Within GAM, CaFeOSe in P21 is found to have a net magnetization of 0.0 μB/atom.

Within r2SCAN, CoIr in P3m1 is found to have an average DOS within approximately ±0.2 eV of the Fermi level of 1.070 states/eV per atom, an average band velocity magnitude at E_F of 3.237 10⁵ m/s, a degree of spin polarisation around E_F of -20.15 % and a highest spin magnetic moment among all atomic sites of 2.098 Bohr magnetons.

Within HSE06, ordered Hf0.5Ti0.5O2 in Cmmm is found to have a calculated band-gap energy of 3.8 eV. Measurements on Hf0.5Ti0.5O2 (orthorhombic, Pbcn) find an optical gap of 3.42 eV (film, as deposited, indirect allowed transition, XPS Hf:Ti 0.48:0.52, optical absorption).

Within RPA@r²SCAN, CaGeTe2 in P4/mmm is found to have a ΔE_f of -0.9 eV atom⁻¹.

Al2In2Li4S5Se3 in P1 (+1% biaxial strain in (100), no Poisson relaxation) was studied in PET-OMAD-S (machine-learned potential), where its strain-induced change in total energy equals 1.283 meV per atom and its ⟨σ_∥⟩ (tension positive) equals 0.906 GPa.

Within PBEsol, NpSbTe in P4/nmm is found to have a polycrystalline transverse sound velocity of 1.925 km/s and a Debye characteristic temperature from elastic data of 214.1 K.

Ba2CdBi2 in Cmc21 was studied in PET-OMat-S (machine-learned potential), where its ΔE_f equals -0.7 eV atom⁻¹.

Within PBEsol, Al2AsGaInN3 in Pm is found to have an average DOS within approximately ±0.2 eV of the Fermi level of 0.069 states/eV per atom.

SrCoGaO6 in P-31m was studied in HSE06 (remark: doubtful), where its net magnetization equals 0.4 μB/atom.

Ga3Ir3NbTa2 in Ama2 was studied in r2SCAN, where its average DOS within approximately ±0.4 eV of the Fermi level equals 0.347 states/eV per atom and its energy relative to the Amm2 ordering with 0% unlike pairs equals -0.052 meV per atom.

Within HSE06, Cd3S2Te2Zn in R3m (+1% (0001) biaxial strain) is found to have a unit-cell edge length a of 4.367 angstrom, a length of lattice vector c of 42.15 angstrom, a D_calc of 5.166 g/cm3, a mean nearest-neighbor separation of 2.557 angstrom, a smallest first-neighbour distance of cadmium of 2.536 angstrom and a maximum first-shell bond length around cadmium of 2.837 angstrom.

Within PET-OMAD-S (machine-learned potential), CuSiP2 in I-42d (-1.2% uniaxial strain along [100]) is found to have a strain-induced change in total energy of 0.092 meV per atom and a uniaxial tensile stress (negative in compression) of -0.155 GPa.

MoPtTi2 in P4/mmm was studied in EAM (force field), where its lowest ω_opt(Γ) (< 0 if imaginary) equals 119.0 cm-1.

CoGa4Mn3 in P4/mmm was studied in PBEsol, where its D_calc equals 8.371 g/cm3, its mean nearest-neighbor separation equals 2.542 angstrom, its unit-cell edge length a equals 2.709 angstrom, its length of lattice vector c equals 13.58 angstrom and its mean radius of the first coordination shell around the gallium site equals 2.629 angstrom.

Within MS0, L12 Co3Ta in Pm-3m (+1.5% shear, axes [001] and [110]) is found to have an average DOS within approximately ±0.2 eV of the Fermi level of 0.535 states/eV per atom, an average band velocity magnitude at E_F of 3.228 10⁵ m/s, a strain-induced change in total energy of 1.631 meV per atom and a shear stress τ of 3.008 GPa.

Within r2SCAN, Cr2Ge2Np in I4/mmm is found to have an average DOS within approximately ±0.2 eV of the Fermi level of 2.124 states/eV per atom, a degree of spin polarisation around E_F of 81.91 % and a highest spin magnetic moment among all atomic sites of 3.818 Bohr magnetons.